| crystal | space group | system | theory | remark | result |
|---|---|---|---|---|---|
| PbO | Pmn21 | sheet, 1 layer | r2SCAN+rVV10 | - | ionization potential (IP) 4.9 eV |
| Al4Ta3NbO16 | Immm | - | MACE-MPA-0 (machine-learned potential) | - | mean atomic volume 11 Å³ per atom |
| CuSn3O4 | P4mm | Ga substituting for Sn (site 3 of 3), 1 in 12 | DFT (LDA) | - | density of states N(E) averaged over approximately E_F ± 0.4 eV 0.135 states/eV per atom |
| Ge2CSi3N8 | Pm, monoclinic | - | DFT (LDA) | doubtful: the cell and its end members may not have kept one structure | excess enthalpy over a mechanical mixture of Pm Ge3Si3N8 and Pm C3Si3N8 0.816 meV/atom |